Relaxed structures from a DFT study of interstitial Si near the interface of Si4O5N2 on Si(001)

They can include metastable forms and reference structures, such as a clean host or a free molecule. Learned potentials proposed many of the starting structures, and made any amorphous part.

A periodic cell (H6N22O54Si155, charge +1, net moment 1 μB), relaxed in r2SCAN:
237
Lattice="11.5491 0 0 0 11.5491 0 -0.5436 -0.5228 28.8671" pbc="T T T"
O 10.914 7.289 0.161
O 0.396 11.345 0.289
O 3.306 11.32 0.313
Si 10.302 11.412 0.485
Si 2.199 3.55 0.64
Si 9.297 3.838 0.557
O 5.148 6.018 0.578
Si 4.572 7.529 0.639
Si 4.947 11.247 0.612
Si 5.201 3.275 0.813
Si 9.467 7.442 0.996
Si 2.271 7.583 0.994
Si 1.847 11.345 1.105
Si 9.559 1.782 1.795
O 5.547 8.062 1.834
Si 9.55 9.575 1.945
Si 5.471 5.229 2.02
Si 1.793 5.52 1.998
Si 5.485 1.449 2.123
Si 1.837 1.82 2.217
Si 9.375 5.509 2.216
Si 5.531 9.656 2.271
Si 1.817 9.415 2.36
Si 7.582 1.713 3.245
Si 11.351 1.853 3.392
Si 7.385 5.599 3.398
Si 11.406 5.551 3.4
Si 7.614 9.646 3.371
Si 3.646 5.554 3.485
Si 11.337 9.448 3.494
Si 3.695 1.717 3.614
Si 3.685 9.56 3.723
Si 7.492 3.644 4.711
Si 7.495 7.603 4.682
Si 7.58 -0.073 4.799
Si 11.379 3.7 4.833
Si 11.357 7.486 4.784
Si 11.361 11.442 4.761
Si 3.694 3.681 4.895
Si 3.694 7.505 4.853
Si 3.636 11.441 5.035
Si 9.413 3.702 6.128
Si 9.408 7.516 6.102
Si 1.741 3.679 6.215
Si 5.64 3.667 6.193
Si 1.731 7.525 6.164
Si 5.637 7.546 6.161
Si 1.661 11.429 6.236
Si 5.654 11.419 6.2
Si 9.475 11.436 6.17
Si 9.464 1.799 7.532
Si 5.641 5.619 7.533
Si 9.409 5.622 7.515
Si 1.699 9.466 7.511
Si 5.615 9.472 7.525
Si 9.458 9.459 7.468
Si 1.714 1.778 7.591
Si 5.623 1.761 7.568
Si 1.735 5.622 7.557
Si 3.643 9.478 8.838
Si 3.674 1.757 8.891
Si 7.547 1.781 8.897
Si 11.358 1.776 8.938
Si 3.688 5.626 8.894
Si 7.524 5.624 8.93
Si 11.341 5.625 8.9
Si 7.553 9.455 8.856
Si 11.352 9.479 8.883
Si 3.671 -0.176 10.237
Si 7.642 -0.168 10.21
Si 3.668 3.673 10.242
Si 3.638 7.588 10.233
Si 11.353 7.579 10.247
Si -0.159 -0.165 10.284
Si -0.19 3.693 10.272
Si 7.517 3.679 10.263
Si 7.524 7.576 10.263
Si 5.677 -0.161 11.513
Si 9.429 3.645 11.607
Si 1.754 3.665 11.615
Si 5.58 3.693 11.607
Si 1.721 7.536 11.628
Si 9.45 7.599 11.617
Si 5.562 7.655 11.582
Si 1.794 -0.179 11.701
Si 9.488 -0.159 11.67
Si 9.468 5.611 12.838
Si 5.53 5.699 12.847
Si 5.593 1.76 13.034
Si 9.439 1.759 13.04
Si 1.734 5.581 12.958
Si 1.715 1.78 13.062
Si 1.76 9.417 13.076
Si 5.647 9.521 13.128
Si 9.433 9.49 13.059
Si 4.018 -0.156 13.316
Si 7.505 5.774 14.043
Si -0.23 5.43 14.25
Si 3.676 5.685 14.295
Si -0.208 1.703 14.449
Si 7.495 1.714 14.402
Si -0.185 9.407 14.405
Si 3.624 1.95 14.505
Si 7.57 9.635 14.537
Si 3.648 9.327 14.591
Si 7.312 3.857 15.288
Si -0.15 7.353 15.53
Si 7.521 7.547 15.593
Si -0.199 -0.247 15.808
Si 3.741 -0.1 15.842
Si -0.288 3.608 15.84
Si 3.579 3.912 15.832
Si 3.713 7.383 15.962
Si 7.633 -0.015 16.077
Si 9.05 3.855 16.757
Si 5.638 4.449 16.832
Si 9.472 7.076 16.791
Si 1.723 0.164 17.037
H 1.725 1.663 17.025
Si 5.801 6.793 16.981
Si 1.62 6.872 16.972
Si 1.635 4.386 17.116
Si 5.604 -0.047 17.332
N 9.275 5.42 17.422
Si 9.686 -0.048 17.496
O 8.295 2.745 17.777
O 1.332 7.871 18.243
O 5.354 10.101 18.205
N 5.648 1.339 18.437
O 6.047 3.948 18.372
N 9.765 7.624 18.424
O 10.246 1.114 18.538
O 6.289 6.971 18.532
O 9.472 10.222 18.469
Si 6.904 2.588 18.624
O 1.953 3.689 18.568
Si 9.697 5.995 18.962
Si 1.841 -0.061 19.387
Si 9.384 8.926 19.438
O 11.135 5.435 19.461
N 3.559 -0.112 19.612
O 3.405 8.659 19.553
Si 4.422 9.928 19.557
Si 1.796 8.373 19.707
Si 4.536 1.312 19.807
Si 7.141 7.05 19.917
N 1.041 1.473 19.967
N 7.798 8.655 20.029
Si 10.861 1.315 20.051
O 7.412 2.302 20.12
Si 1.915 3.025 20.055
N 8.483 5.908 20.136
N 1.184 9.989 20.076
N 3.481 2.516 20.579
O 1.356 7.09 20.683
O 7.554 -0.313 20.809
Si 0.44 5.691 20.83
O 10.375 9.013 20.771
O 5.409 9.693 20.812
O 10.587 -0.017 20.914
O 10.141 2.499 20.896
O 1.319 4.284 20.988
H 6.137 6.821 20.955
Si 7.013 9.735 21.084
Si -0.111 10.19 21.201
Si 7.05 1.172 21.251
N 5.368 1.151 21.352
Si 9.011 5.636 21.747
N 10.745 5.861 22.034
H 2.904 0.514 22.093
Si 3.881 1.606 22.089
O 8.616 4.146 22.233
Si 9.253 2.667 22.273
O 8.002 1.639 22.468
O 8.095 6.697 22.556
O 7.312 9.269 22.615
O 0.531 10.377 22.682
Si 7.226 7.812 23.329
O 5.64 7.423 23.365
O 10.19 2.445 23.557
O 3.949 2.048 23.653
Si 10.961 6.159 23.725
H 1.216 4.683 23.759
O 10.806 7.744 24.069
Si 1.009 10.893 24.176
H 7.075 4.372 24.335
N 0.863 5.457 24.307
O 3.226 8.093 24.332
O 2.519 -0.07 24.367
O 9.642 5.532 24.454
O 0.062 0.561 24.639
Si 4.704 7.51 24.685
Si 3.583 1.036 24.921
Si 10.489 1.673 24.944
N 7.836 7.744 24.925
N 0.878 9.485 25.13
N 7.106 4.949 25.164
Si 8.382 6.079 25.32
Si 10.905 8.756 25.342
O 4.919 0.27 25.417
O 4.596 6.025 25.369
O 9.789 9.918 25.418
Si 2.197 8.502 25.541
O 9.206 0.926 25.591
N 5.378 8.617 25.817
O 10.996 2.797 25.973
Si 1.351 5.548 25.964
Si 7.059 8.829 26.037
N 7.273 10.55 26.016
O 3.027 1.946 26.136
Si 5.729 5.142 26.16
O 1.808 7.077 26.21
Si 8.9 11.018 26.23
O 2.477 4.467 26.392
Si 5.937 -0.082 26.648
O 10.875 7.916 26.719
O 2.959 9.38 26.652
N 5.097 3.668 26.785
N 8.869 6.149 26.944
Si 3.403 3.284 27.009
N 0.008 5.258 27.009
Si 4.455 9.102 27.166
O 6.498 1.296 27.294
Si -0.392 3.619 27.347
O 6.29 6.033 27.41
Si 10.458 6.51 27.424
O 7.453 8.379 27.554
O 9.228 11.012 27.822
Si 6.083 2.751 27.915
Si 7.622 6.791 27.944
N 5.103 10.538 27.875
O 0.728 2.824 28.186
O 4.379 7.889 28.215
O 9.9 3.596 28.328
O 7.436 3.449 28.462
H 1.206 7.312 28.509
N 3.194 2.98 28.724

A periodic cell (H6N22O54Si155, net moment 2 μB), relaxed in r2SCAN:
237
Lattice="11.5491 0 0 0 11.5491 0 -0.5436 -0.5228 28.8671" pbc="T T T"
O 10.918 7.3 0.157
O 0.396 11.347 0.264
O 3.304 11.319 0.283
Si 9.302 3.846 0.546
Si 10.303 11.418 0.468
Si 2.204 3.559 0.632
O 5.142 6.023 0.555
Si 4.568 7.534 0.619
Si 4.945 11.249 0.594
Si 5.209 3.282 0.805
Si 9.469 7.451 0.989
Si 2.269 7.592 0.979
Si 1.848 11.349 1.081
Si 9.558 1.786 1.773
O 5.546 8.068 1.809
Si 9.547 9.586 1.93
Si 5.47 5.241 2.002
Si 1.789 5.53 1.982
Si 5.481 1.448 2.1
Si 1.838 1.821 2.193
Si 9.372 5.516 2.202
Si 1.815 9.424 2.344
Si 5.527 9.661 2.254
Si 7.576 1.713 3.214
Si 11.353 1.853 3.364
Si 7.379 5.612 3.374
Si 11.403 5.56 3.385
Si 7.608 9.655 3.352
Si 3.643 5.56 3.466
Si 11.335 9.458 3.477
Si 3.692 1.718 3.593
Si 3.682 9.565 3.707
Si 7.473 3.644 4.665
Si 7.486 7.612 4.66
Si 11.357 11.451 4.743
Si 7.571 -0.062 4.777
Si 11.376 3.698 4.801
Si 3.689 7.51 4.835
Si 11.348 7.497 4.768
Si 3.688 3.683 4.868
Si 3.632 11.446 5.018
Si 9.466 -0.099 6.143
Si 9.393 3.691 6.063
Si 1.724 7.529 6.144
Si 9.395 7.528 6.081
Si 5.632 7.553 6.142
Si 1.656 -0.113 6.217
Si 1.735 3.678 6.184
Si 5.634 3.669 6.161
Si 5.65 11.428 6.184
Si 9.394 5.595 7.441
Si 9.429 9.481 7.444
Si 5.616 1.775 7.549
Si 9.432 1.819 7.496
Si 1.729 5.618 7.527
Si 5.638 5.617 7.5
Si 1.693 9.471 7.49
Si 5.609 9.479 7.507
Si 1.708 1.787 7.57
Si 11.307 5.589 8.828
Si 3.637 9.492 8.819
Si 11.329 9.48 8.841
Si 3.668 1.77 8.873
Si 7.534 1.78 8.889
Si 11.327 1.807 8.888
Si 3.687 5.624 8.862
Si 7.539 5.604 8.873
Si 7.536 9.487 8.854
Si 11.292 7.534 10.143
Si 3.646 -0.158 10.213
Si 7.532 -0.145 10.245
Si 11.316 -0.135 10.211
Si 3.676 3.684 10.233
Si 7.511 3.69 10.247
Si 3.644 7.585 10.193
Si 7.552 7.551 10.185
Si -0.187 3.701 10.261
Si 1.703 -0.106 11.544
Si 1.65 7.494 11.48
Si 5.617 7.632 11.495
Si 9.44 -0.166 11.644
Si 5.574 -0.114 11.565
Si 9.428 3.646 11.591
Si 1.765 3.678 11.617
Si 5.585 3.711 11.613
Si 9.443 7.591 11.589
Si 1.6 9.451 12.745
Si 9.473 5.611 12.829
Si 5.533 5.733 12.837
Si 1.741 5.625 12.942
Si 5.703 9.529 12.913
Si 9.434 1.749 13.016
Si 1.721 1.75 13.016
Si 5.569 1.764 12.981
Si 9.433 9.482 13.057
Si 3.615 9.032 13.748
Si 7.511 5.762 14.04
Si -0.219 5.434 14.243
Si 3.684 5.825 14.31
Si -0.202 1.693 14.408
Si 7.482 1.719 14.358
Si 3.664 1.852 14.379
Si -0.128 9.397 14.362
Si 7.519 9.615 14.498
Si 7.34 3.839 15.291
Si -0.086 7.35 15.535
Si 7.523 7.537 15.586
Si 3.589 3.864 15.707
Si -0.15 -0.253 15.781
Si -0.272 3.587 15.817
Si 3.182 9.544 15.891
Si 7.615 -0.01 16.045
Si 3.711 0.231 16.081
Si 3.743 7.34 16.212
Si 9.077 3.856 16.767
Si 5.631 4.399 16.8
Si 9.502 7.088 16.771
Si 5.857 6.723 17.014
Si 1.624 6.765 17.047
Si 1.642 0.386 17.118
Si 1.668 4.312 17.091
H 1.239 1.825 17.172
Si 5.628 0.024 17.4
N 9.319 5.43 17.416
Si 9.709 -0.044 17.466
O 8.335 2.787 17.845
O 1.318 7.784 18.308
O 5.414 10.151 18.257
O 6.041 3.945 18.363
N 9.775 7.639 18.412
O 10.282 1.107 18.53
N 5.731 1.355 18.546
O 6.378 6.919 18.546
O 9.48 10.238 18.457
O 2.003 3.663 18.572
Si 6.942 2.632 18.686
Si 9.733 6.013 18.953
Si 1.861 -0.034 19.413
Si 9.401 8.942 19.423
O 11.173 5.47 19.471
N 3.582 -0.096 19.647
O 3.426 8.673 19.556
Si 4.446 9.945 19.575
Si 1.819 8.373 19.724
Si 4.571 1.323 19.856
Si 7.191 7.055 19.934
Si 10.878 1.321 20.05
N 1.058 1.492 20.032
N 7.821 8.673 20.036
Si 1.942 3.035 20.071
N 8.532 5.918 20.145
N 1.208 9.996 20.08
O 7.424 2.381 20.203
N 3.506 2.53 20.613
O 1.391 7.113 20.747
O 7.561 -0.285 20.823
Si 0.474 5.714 20.842
O 10.395 9.018 20.759
O 5.424 9.695 20.838
O 10.596 -0.014 20.91
O 10.143 2.502 20.889
O 1.353 4.307 20.993
H 6.183 6.832 20.97
Si 7.031 9.754 21.087
Si -0.096 10.197 21.191
Si 7.064 1.198 21.288
N 5.384 1.162 21.415
Si 9.046 5.638 21.752
N 10.773 5.861 22.045
H 2.916 0.531 22.122
Si 3.889 1.626 22.12
Si 9.273 2.672 22.273
O 8.641 4.155 22.251
O 8.031 1.639 22.506
O 8.128 6.699 22.564
O 7.34 9.278 22.619
O 0.537 10.389 22.681
Si 7.25 7.818 23.32
O 5.662 7.426 23.356
O 10.23 2.451 23.546
O 3.936 2.077 23.683
H 1.27 4.723 23.744
Si 10.98 6.16 23.729
O 10.814 7.746 24.068
Si 1.018 10.898 24.172
H 7.095 4.377 24.326
N 0.882 5.464 24.312
O 3.238 8.089 24.32
O 2.528 -0.068 24.376
O 9.666 5.533 24.466
O 0.077 0.564 24.654
Si 4.719 7.512 24.67
Si 3.583 1.044 24.933
Si 10.503 1.68 24.936
N 7.852 7.748 24.922
N 0.889 9.486 25.122
N 7.122 4.951 25.157
Si 8.397 6.084 25.317
Si 10.915 8.761 25.336
O 4.926 0.279 25.412
O 4.61 6.026 25.353
O 9.801 9.925 25.407
Si 2.211 8.506 25.528
O 9.212 0.934 25.57
N 5.39 8.62 25.802
O 10.995 2.806 25.97
Si 1.366 5.557 25.966
Si 7.07 8.834 26.026
N 7.281 10.556 26.001
Si 5.742 5.144 26.149
O 3.029 1.942 26.157
O 1.827 7.086 26.213
Si 8.907 11.026 26.211
O 2.492 4.475 26.389
Si 5.946 -0.078 26.64
O 2.975 9.394 26.629
O 10.884 7.925 26.715
N 5.106 3.671 26.774
N 8.878 6.156 26.942
Si 3.412 3.291 27.01
N 0.019 5.269 27.006
Si 4.465 9.106 27.15
O 6.507 1.298 27.288
Si -0.384 3.629 27.341
O 6.299 6.038 27.398
Si 10.467 6.519 27.421
O 7.457 8.386 27.545
O 9.23 11.023 27.803
Si 6.091 2.754 27.906
Si 7.629 6.799 27.938
N 5.113 10.539 27.862
O 0.74 2.832 28.171
O 4.378 7.889 28.191
O 9.911 3.612 28.326
O 7.447 3.455 28.439
H 1.206 7.325 28.495
N 3.202 2.993 28.721

A periodic cell (H6N22O54Si155, charge -2), relaxed in r2SCAN:
237
Lattice="11.5491 0 0 0 11.5491 0 -0.5436 -0.5228 28.8671" pbc="T T T"
O 10.917 7.301 0.153
O 0.396 11.348 0.258
O 3.299 11.316 0.277
Si 9.302 3.843 0.547
Si 10.302 11.418 0.476
Si 2.201 3.562 0.636
O 5.128 6.024 0.551
Si 4.56 7.538 0.619
Si 4.94 11.25 0.599
Si 5.203 3.282 0.81
Si 9.47 7.454 0.994
Si 2.264 7.597 0.987
Si 1.845 11.351 1.083
Si 9.556 1.787 1.778
O 5.552 8.075 1.793
Si 9.546 9.588 1.94
Si 5.464 5.245 2.003
Si 1.787 5.532 1.988
Si 5.476 1.449 2.102
Si 1.836 1.823 2.196
Si 9.373 5.516 2.201
Si 5.526 9.662 2.258
Si 1.811 9.43 2.352
Si 7.571 1.716 3.217
Si 11.352 1.854 3.37
Si 7.375 5.615 3.372
Si 11.4 5.561 3.392
Si 7.604 9.657 3.361
Si 3.641 5.562 3.472
Si 11.333 9.461 3.489
Si 3.689 1.72 3.6
Si 3.682 9.566 3.712
Si 7.464 3.649 4.668
Si 7.484 7.612 4.67
Si 7.568 -0.058 4.785
Si 11.37 3.699 4.809
Si 3.686 7.512 4.845
Si 11.345 7.499 4.779
Si 11.355 11.455 4.755
Si 3.682 3.685 4.876
Si 3.632 11.448 5.026
Si 9.382 3.691 6.065
Si 9.392 7.53 6.095
Si 1.657 -0.111 6.231
Si 9.462 -0.093 6.154
Si 1.73 3.68 6.197
Si 5.628 3.675 6.171
Si 1.722 7.532 6.157
Si 5.628 7.556 6.154
Si 5.648 11.431 6.198
Si 9.387 5.592 7.447
Si 9.423 1.827 7.505
Si 1.726 5.62 7.541
Si 5.631 5.622 7.515
Si 1.694 9.473 7.506
Si 5.606 9.483 7.522
Si 9.427 9.488 7.456
Si 1.706 1.79 7.586
Si 5.611 1.781 7.56
Si 11.297 5.589 8.835
Si 3.637 9.493 8.841
Si 3.667 1.771 8.892
Si 7.527 1.78 8.901
Si 11.318 1.808 8.895
Si 3.682 5.635 8.883
Si 7.535 5.612 8.885
Si 7.536 9.494 8.866
Si 11.326 9.484 8.854
Si 11.286 7.532 10.148
Si 3.648 -0.154 10.238
Si 11.318 -0.128 10.224
Si 3.674 3.689 10.25
Si 3.641 7.592 10.224
Si 7.544 7.56 10.2
Si 7.518 -0.145 10.268
Si -0.182 3.701 10.271
Si 7.505 3.695 10.256
Si 1.636 7.518 11.488
Si 5.615 7.659 11.519
Si 9.437 -0.173 11.65
Si 1.697 -0.101 11.559
Si 5.568 -0.131 11.609
Si 1.766 3.684 11.64
Si 5.584 3.719 11.633
Si 9.427 3.65 11.594
Si 9.442 7.603 11.595
Si 9.481 5.618 12.831
Si 5.533 5.75 12.839
Si 1.65 9.466 12.753
Si 1.755 5.646 12.948
Si 9.436 1.747 13.014
Si 1.739 1.754 13.031
Si 5.554 1.769 12.993
Si 5.636 9.527 12.979
Si 9.466 9.486 13.075
Si 3.595 8.726 13.769
Si 7.516 5.766 14.036
Si -0.21 5.45 14.243
Si 3.694 5.992 14.301
Si -0.201 1.698 14.405
Si 7.481 1.717 14.354
Si 3.67 1.851 14.42
Si -0.06 9.409 14.383
Si 7.522 9.609 14.48
Si 7.333 3.84 15.285
Si -0.04 7.361 15.542
Si 7.536 7.535 15.586
Si 3.588 3.901 15.659
Si -0.129 -0.235 15.786
Si -0.261 3.595 15.806
Si 2.827 9.491 15.821
Si 7.614 -0.029 16.034
Si 3.716 0.091 15.983
Si 3.783 7.434 16.263
Si 9.081 3.852 16.748
Si 9.529 7.08 16.749
Si 5.611 4.396 16.784
Si 1.681 6.745 17.038
Si 5.856 6.71 17.002
Si 1.691 0.404 17.074
Si 1.692 4.308 17.072
H 1.321 1.85 17.2
Si 5.6 -0.006 17.351
Si 9.711 -0.043 17.443
N 9.328 5.422 17.413
O 8.333 2.78 17.83
O 1.314 7.716 18.335
O 5.417 10.137 18.256
O 6.029 3.927 18.352
N 9.784 7.631 18.407
O 10.27 1.104 18.532
N 5.722 1.33 18.52
O 6.402 6.896 18.54
O 9.497 10.239 18.453
O 2.007 3.681 18.578
Si 6.93 2.614 18.651
Si 9.742 6.008 18.94
Si 1.861 -0.042 19.363
Si 9.412 8.938 19.404
O 11.172 5.458 19.483
N 3.577 -0.112 19.649
O 3.427 8.657 19.577
Si 4.444 9.932 19.559
Si 1.819 8.354 19.716
Si 4.569 1.306 19.826
Si 7.205 7.051 19.916
Si 10.882 1.316 20.035
N 1.059 1.487 20.021
N 7.834 8.668 20.027
Si 1.942 3.029 20.056
N 8.545 5.917 20.144
N 1.205 9.986 20.055
O 7.419 2.365 20.175
N 3.507 2.517 20.602
O 7.569 -0.296 20.821
Si 0.483 5.706 20.84
O 1.39 7.11 20.775
O 10.395 9.017 20.757
O 5.426 9.684 20.831
O 10.606 -0.012 20.915
O 10.147 2.496 20.887
O 1.358 4.297 21.005
H 6.209 6.837 20.969
Si 7.032 9.744 21.067
Si -0.088 10.192 21.166
Si 7.06 1.19 21.26
N 5.384 1.146 21.397
Si 9.052 5.63 21.741
N 10.776 5.849 22.05
H 2.916 0.518 22.119
Si 3.889 1.611 22.093
Si 9.267 2.663 22.258
O 8.643 4.149 22.253
O 8.021 1.637 22.488
O 8.137 6.679 22.581
O 7.337 9.266 22.607
O 0.547 10.376 22.669
Si 7.252 7.809 23.308
O 5.663 7.415 23.358
O 10.213 2.442 23.545
O 3.939 2.067 23.665
H 1.315 4.773 23.718
Si 10.978 6.154 23.725
O 10.806 7.742 24.066
Si 1.018 10.891 24.153
H 7.095 4.384 24.323
N 0.882 5.465 24.316
O 3.237 8.081 24.32
O 2.525 -0.072 24.378
O 9.675 5.528 24.484
O 0.072 0.553 24.641
Si 4.721 7.508 24.669
Si 3.584 1.045 24.917
Si 10.503 1.674 24.928
N 7.848 7.748 24.917
N 0.887 9.481 25.114
N 7.124 4.951 25.159
Si 8.398 6.087 25.314
Si 10.913 8.757 25.33
O 4.924 0.279 25.409
O 4.612 6.024 25.358
O 9.799 9.921 25.41
Si 2.208 8.503 25.525
O 9.216 0.93 25.578
N 5.387 8.622 25.799
O 11.006 2.796 25.964
Si 1.365 5.556 25.966
Si 7.067 8.833 26.02
N 7.279 10.556 26
O 3.032 1.947 26.142
Si 5.745 5.143 26.153
O 1.829 7.084 26.217
Si 8.907 11.023 26.217
O 2.492 4.476 26.39
Si 5.941 -0.079 26.639
O 2.973 9.396 26.621
O 10.887 7.922 26.711
N 5.106 3.67 26.774
N 8.875 6.162 26.941
Si 3.412 3.289 27.009
N 0.015 5.266 27.001
Si 4.461 9.106 27.148
O 6.503 1.298 27.285
Si -0.386 3.624 27.335
O 6.301 6.037 27.401
Si 10.465 6.519 27.419
O 7.452 8.388 27.541
O 9.227 11.015 27.808
Si 6.086 2.752 27.913
Si 7.629 6.802 27.942
N 5.109 10.538 27.86
O 0.736 2.835 28.173
O 4.367 7.883 28.18
O 9.898 3.603 28.304
O 7.443 3.453 28.441
H 1.204 7.328 28.501
N 3.198 2.99 28.716

A periodic cell (H6N22O54Si155, charge -1, net moment 1 μB), relaxed in r2SCAN:
237
Lattice="11.5491 0 0 0 11.5491 0 -0.5436 -0.5228 28.8671" pbc="T T T"
O 10.915 7.304 0.15
O 3.298 11.337 0.288
O 0.392 11.364 0.27
Si 9.301 3.849 0.544
Si 10.298 11.427 0.477
Si 2.198 3.565 0.632
O 5.128 6.032 0.557
Si 4.56 7.546 0.622
Si 4.94 11.259 0.597
Si 5.199 3.287 0.807
Si 9.469 7.46 0.988
Si 2.262 7.606 0.986
Si 1.843 11.365 1.091
Si 9.555 1.798 1.785
O 5.544 8.082 1.805
Si 9.546 9.594 1.937
Si 5.461 5.25 2.004
Si 1.785 5.539 1.987
Si 5.478 1.46 2.11
Si 1.831 1.838 2.207
Si 9.372 5.525 2.2
Si 5.524 9.673 2.257
Si 1.81 9.44 2.351
Si 7.573 1.735 3.231
Si 11.345 1.874 3.384
Si 7.375 5.627 3.374
Si 11.398 5.574 3.396
Si 7.604 9.67 3.359
Si 3.638 5.575 3.472
Si 11.331 9.474 3.489
Si 3.688 1.737 3.605
Si 3.679 9.582 3.712
Si 7.47 3.673 4.686
Si 7.483 7.627 4.668
Si 11.351 -0.082 4.759
Si 7.569 -0.048 4.788
Si 11.363 3.722 4.827
Si 3.684 7.527 4.842
Si 11.344 7.514 4.78
Si 3.682 3.704 4.883
Si 3.629 -0.086 5.027
Si 9.381 3.734 6.105
Si 9.39 7.554 6.096
Si 1.654 -0.092 6.23
Si 5.646 -0.1 6.196
Si 9.461 -0.08 6.163
Si 1.73 3.704 6.205
Si 5.627 3.697 6.178
Si 1.722 7.552 6.156
Si 5.626 7.575 6.15
Si 9.417 1.841 7.513
Si 1.727 5.648 7.549
Si 5.632 5.648 7.519
Si 9.392 5.65 7.494
Si 1.692 9.492 7.506
Si 5.603 9.5 7.519
Si 9.424 9.498 7.471
Si 1.704 1.808 7.585
Si 5.609 1.798 7.561
Si 3.635 9.519 8.838
Si 3.665 1.788 8.892
Si 7.519 1.796 8.911
Si 11.317 1.845 8.893
Si 3.684 5.657 8.886
Si 7.516 5.661 8.914
Si 11.322 5.655 8.878
Si 7.523 9.509 8.876
Si 11.331 9.511 8.863
Si 3.64 -0.137 10.242
Si 11.303 -0.094 10.212
Si 3.676 3.709 10.243
Si 7.512 3.72 10.248
Si 3.644 7.619 10.223
Si 11.334 7.601 10.222
Si 7.502 -0.132 10.275
Si -0.185 3.738 10.268
Si 7.507 7.608 10.255
Si 1.681 -0.066 11.546
Si 5.551 -0.134 11.625
Si 9.427 -0.148 11.639
Si 1.764 3.72 11.624
Si 5.595 3.724 11.611
Si 9.428 3.672 11.592
Si 1.706 7.586 11.582
Si 9.437 7.624 11.605
Si 5.56 7.686 11.595
Si 9.479 5.635 12.831
Si 5.524 5.73 12.852
Si 1.673 9.572 12.861
Si 1.738 1.793 13.014
Si 5.571 1.785 12.978
Si 9.437 1.765 13.004
Si 1.755 5.656 12.962
Si 9.43 9.505 13.059
Si 5.585 9.559 13.088
Si 7.513 5.772 14.038
Si 3.535 9.771 14.223
Si 7.49 1.715 14.348
Si -0.215 5.459 14.25
Si 3.694 5.781 14.339
Si -0.199 1.707 14.387
Si 3.683 1.907 14.385
Si -0.136 9.421 14.373
Si 7.53 9.612 14.507
Si 7.344 3.836 15.27
Si -0.047 7.373 15.543
Si 7.549 7.534 15.599
Si 3.599 3.87 15.716
Si -0.15 -0.228 15.767
Si 3.743 0.046 15.819
Si -0.267 3.584 15.797
Si 7.637 -0.026 16.034
Si 3.793 7.343 16.155
Si 2.669 9.327 16.306
Si 9.084 3.843 16.737
Si 5.647 4.392 16.784
Si 9.537 7.069 16.759
Si 1.736 0.295 17.005
Si 1.68 6.708 17.012
Si 5.865 6.702 16.997
H 1.47 1.785 17.056
Si 1.67 4.282 17.069
Si 5.604 -0.049 17.301
Si 9.715 -0.058 17.445
N 9.332 5.409 17.409
O 8.329 2.749 17.786
O 5.42 10.105 18.214
O 6.045 3.906 18.343
N 5.69 1.31 18.45
O 1.357 7.609 18.36
N 9.804 7.612 18.408
O 9.507 10.214 18.437
O 10.266 1.093 18.52
O 6.354 6.896 18.548
Si 6.928 2.572 18.611
O 2 3.655 18.561
Si 9.745 5.988 18.944
Si 1.867 -0.081 19.32
Si 9.421 8.919 19.404
O 11.171 5.429 19.482
Si 4.449 9.898 19.527
N 3.581 -0.146 19.604
O 3.442 8.613 19.593
Si 1.835 8.309 19.725
Si 4.564 1.276 19.791
Si 7.196 7.033 19.912
Si 10.888 1.293 20.023
N 1.063 1.451 19.971
Si 1.94 2.996 20.04
N 7.838 8.644 20.009
N 1.208 9.95 20.02
O 7.428 2.306 20.122
N 8.537 5.899 20.134
N 3.506 2.483 20.574
O 7.585 -0.325 20.798
Si 0.48 5.675 20.844
O 1.388 7.082 20.794
O 10.4 8.997 20.753
O 5.437 9.671 20.795
O 10.616 -0.039 20.894
O 10.16 2.473 20.88
O 1.353 4.26 20.99
H 6.206 6.823 20.97
Si 7.038 9.721 21.05
Si 7.07 1.157 21.232
Si -0.073 10.169 21.152
N 5.391 1.119 21.352
Si 9.044 5.612 21.737
N 10.769 5.828 22.047
H 2.936 0.477 22.093
Si 3.901 1.579 22.067
Si 9.27 2.645 22.246
O 8.635 4.127 22.23
O 8.022 1.618 22.459
O 8.129 6.662 22.574
O 7.336 9.247 22.59
O 0.569 10.363 22.647
Si 7.247 7.796 23.304
O 5.657 7.41 23.356
O 10.206 2.435 23.54
O 3.952 2.042 23.635
H 1.302 4.754 23.727
Si 10.972 6.147 23.722
O 10.799 7.736 24.059
Si 1.022 10.882 24.139
H 7.088 4.375 24.329
N 0.877 5.461 24.314
O 3.235 8.082 24.318
O 2.527 -0.076 24.366
O 9.668 5.519 24.479
O 0.069 0.543 24.618
Si 4.717 7.507 24.669
Si 3.589 1.038 24.902
Si 10.506 1.665 24.921
N 7.845 7.743 24.912
N 0.884 9.476 25.104
N 7.119 4.948 25.161
Si 8.394 6.082 25.312
Si 10.91 8.751 25.323
O 4.927 0.276 25.404
O 4.607 6.025 25.36
O 9.796 9.915 25.412
Si 2.205 8.5 25.524
O 9.221 0.925 25.578
N 5.385 8.622 25.798
O 11.014 2.789 25.956
Si 1.361 5.554 25.964
Si 7.066 8.832 26.015
N 7.279 10.556 26
O 3.037 1.95 26.121
Si 5.74 5.144 26.154
O 1.828 7.081 26.216
Si 8.907 11.02 26.217
O 2.487 4.473 26.389
Si 5.942 -0.077 26.635
O 2.967 9.394 26.623
O 10.888 7.915 26.704
N 5.103 3.671 26.776
N 8.872 6.158 26.94
Si 3.41 3.286 27
N 0.012 5.261 27.001
Si 4.458 9.11 27.146
O 6.502 1.3 27.286
Si -0.388 3.618 27.328
O 6.296 6.038 27.403
Si 10.462 6.515 27.415
O 7.454 8.388 27.536
O 9.225 11.018 27.811
Si 6.085 2.754 27.91
Si 7.626 6.803 27.937
N 5.104 10.544 27.858
O 0.73 2.83 28.175
O 4.37 7.893 28.188
O 9.895 3.595 28.298
O 7.437 3.457 28.448
H 1.199 7.337 28.5
N 3.194 2.987 28.712
